First-principles data

## Ti2DyNaO6 (space group R3, no. 146)
GGA-PBEsol results
minimum principal piezoelectric strain coefficient for a field along the polar axis: -0.4 pC/N
largest squared coupling factor of the thickness-shear mode: 43.1 %
maximum e31,f: 4.00 C/m2
highest thin-film figure of merit for energy harvesting (e31,f²/ε): 25.0 GPa

## BaNdO4B (space group Amm2, no. 38)
r2SCAN meta-GGA results
minimum principal piezoelectric strain coefficient for a field along the polar axis: -7.9 pC/N
largest squared coupling factor of the thickness-shear mode: 9.1 %
maximum e31,f: 1.39 C/m2
highest thin-film figure of merit for energy harvesting (e31,f²/ε): 9.8 GPa

## SrNaBrCl2 (space group P63mc, no. 186)
GGA-PBEsol results
minimum principal piezoelectric strain coefficient for a field along the polar axis: -12.6 pC/N
largest squared coupling factor of the thickness-shear mode: 15.2 %
maximum e31,f: 0.39 C/m2
highest thin-film figure of merit for energy harvesting (e31,f²/ε): 1.7 GPa

## LiTaO2 (space group R3m)
GGA-PBEsol results
minimum principal piezoelectric strain coefficient for a field along the polar axis: -0.4 pC/N
largest squared coupling factor of the thickness-shear mode: 13.8 %
maximum e31,f: 1.36 C/m2
highest thin-film figure of merit for energy harvesting (e31,f²/ε): 12.4 GPa

## Mg5Na4Se5Cl4 (space group Pmn21, no. 31)
r2SCAN meta-GGA results
minimum principal piezoelectric strain coefficient for a field along the polar axis: -11.6 pC/N
largest squared coupling factor of the thickness-shear mode: 18.7 %
maximum e31,f: 0.60 C/m2
highest thin-film figure of merit for energy harvesting (e31,f²/ε): 5.1 GPa

## Na3AsS4 (space group Pmn21, no. 31)
GGA-PBEsol results
minimum principal piezoelectric strain coefficient for a field along the polar axis: -20.9 pC/N
largest squared coupling factor of the thickness-shear mode: 10.9 %
maximum e31,f: 0.45 C/m2
highest thin-film figure of merit for energy harvesting (e31,f²/ε): 2.5 GPa

## CsV3O12Te2 (space group P63, no. 173)
r2SCAN meta-GGA results
minimum principal piezoelectric strain coefficient for a field along the polar axis: 0.2 pC/N
largest squared coupling factor of the thickness-shear mode: 0.4 %
maximum e31,f: 0.49 C/m2
highest thin-film figure of merit for energy harvesting (e31,f²/ε): 2.5 GPa

## LiBF4 (space group Pmn21, no. 31)
GGA-PBEsol results
minimum principal piezoelectric strain coefficient for a field along the polar axis: -7.3 pC/N
largest squared coupling factor of the thickness-shear mode: 5.2 %
maximum e31,f: 0.33 C/m2
highest thin-film figure of merit for energy harvesting (e31,f²/ε): 1.9 GPa

## VBiBa2O6 (space group Cmc21, no. 36)
GGA-PBEsol results
minimum principal piezoelectric strain coefficient for a field along the polar axis: 1.1 pC/N
largest squared coupling factor of the thickness-shear mode: 3.6 %
maximum e31,f: 0.46 C/m2
highest thin-film figure of merit for energy harvesting (e31,f²/ε): 1.8 GPa

## Ti2HoNaO6 (space group Pmn21, no. 31)
GGA-PBEsol results
minimum principal piezoelectric strain coefficient for a field along the polar axis: -2.7 pC/N
largest squared coupling factor of the thickness-shear mode: 44.5 %
maximum e31,f: 6.58 C/m2
highest thin-film figure of merit for energy harvesting (e31,f²/ε): 49.2 GPa

## Rb3TeO3F3 (space group R3, no. 146)
r2SCAN meta-GGA results
minimum principal piezoelectric strain coefficient for a field along the polar axis: -4.6 pC/N
largest shear piezoelectric strain constant: 20.0 pC/N
largest squared coupling factor of the thickness-shear mode: 5.8 %

## Na7(HPO4)2(PO4) (space group Pmn21)
r2SCAN meta-GGA results
minimum principal piezoelectric strain coefficient for a field along the polar axis: -11.0 pC/N
largest squared coupling factor of the thickness-shear mode: 17.9 %
maximum e31,f: 0.63 C/m2
highest thin-film figure of merit for energy harvesting (e31,f²/ε): 6.5 GPa

## H3OMgF3 (space group R3, no. 146)
GGA-PBEsol results
minimum principal piezoelectric strain coefficient for a field along the polar axis: -0.4 pC/N
largest squared coupling factor of the thickness-shear mode: 1.4 %
maximum e31,f: 0.35 C/m2
highest thin-film figure of merit for energy harvesting (e31,f²/ε): 1.9 GPa

## Zr2CeO6 (space group Pca21, no. 29)
GGA-PBEsol results
minimum principal piezoelectric strain coefficient for a field along the polar axis: -2.3 pC/N
largest squared coupling factor of the thickness-shear mode: 1.5 %
maximum e31,f: 1.30 C/m2
highest thin-film figure of merit for energy harvesting (e31,f²/ε): 6.1 GPa

## Mg5Ca7Te4O24 (space group R3, no. 146)
r2SCAN meta-GGA results
minimum principal piezoelectric strain coefficient for a field along the polar axis: -2.6 pC/N
largest squared coupling factor of the thickness-shear mode: 4.3 %
maximum e31,f: 0.86 C/m2
highest thin-film figure of merit for energy harvesting (e31,f²/ε): 3.5 GPa

## Cs2Mo3O9(TeO3) (space group P63)
r2SCAN meta-GGA results
minimum principal piezoelectric strain coefficient for a field along the polar axis: -4.7 pC/N
largest squared coupling factor of the thickness-shear mode: 14.6 %
maximum e31,f: 0.57 C/m2
highest thin-film figure of merit for energy harvesting (e31,f²/ε): 3.3 GPa

## TiPbO3 (space group P4mm, no. 99)
DFT-LDA results
minimum principal piezoelectric strain coefficient for a field along the polar axis: -14.4 pC/N
largest squared coupling factor of the thickness-shear mode: 31.3 %
maximum e31,f: 3.65 C/m2
highest thin-film figure of merit for energy harvesting (e31,f²/ε): 18.3 GPa

## NaGeBr3 (space group R3c)
GGA-PBEsol results
minimum principal piezoelectric strain coefficient for a field along the polar axis: 26.8 pC/N
largest squared coupling factor of the thickness-shear mode: 34.7 %
maximum e31,f: 0.61 C/m2
highest thin-film figure of merit for energy harvesting (e31,f²/ε): 1.2 GPa

## Ba2LaVO6 (space group Cmc21)
GGA-PBEsol results
minimum principal piezoelectric strain coefficient for a field along the polar axis: 1.0 pC/N
largest squared coupling factor of the thickness-shear mode: 0.1 %
maximum e31,f: 0.25 C/m2
highest thin-film figure of merit for energy harvesting (e31,f²/ε): 0.5 GPa

## MoNbCsO6 (space group P41, no. 76)
r2SCAN meta-GGA results
minimum principal piezoelectric strain coefficient for a field along the polar axis: -3.2 pC/N
largest squared coupling factor of the thickness-shear mode: 5.2 %
maximum e31,f: 0.88 C/m2
highest thin-film figure of merit for energy harvesting (e31,f²/ε): 2.0 GPa

## Ca13Mg8Te7O42 (space group R3)
r2SCAN meta-GGA results
minimum principal piezoelectric strain coefficient for a field along the polar axis: -5.9 pC/N
largest squared coupling factor of the thickness-shear mode: 16.3 %
maximum e31,f: 1.83 C/m2
highest thin-film figure of merit for energy harvesting (e31,f²/ε): 12.7 GPa